First-principles data

r2SCAN run on YMg2Pd5 in I4/mmm finished: net magnetic moment μ = 0.0 μ_B/atom
r2SCANh run on PZT 75/25 in No. 6 finished: net magnetic moment μ = 0.0 μ_B/atom
r2SCAN run on zirconium disilicide in No. 70 finished: net magnetic moment μ = 0.0 μ_B/atom
r2SCAN run on Cd4O3S in I-42m finished: net magnetic moment μ = 0.0 μ_B/atom
r2SCAN run on CaPtSb in No. 62 finished: net magnetic moment μ = 0.0 μ_B/atom
r2SCAN+U run on spiroffite-type Co₂Te₃O₈ finished: net magnetic moment μ = 0.0 μ_B/atom
r2SCAN run on TmIrSn in No. 189 (remark: 4f moments left out) finished: net magnetic moment μ = 0.0 μ_B/atom
r2SCAN run on Cd₂ZnTe₂Se in No. 8 finished: net magnetic moment μ = 0.0 μ_B/atom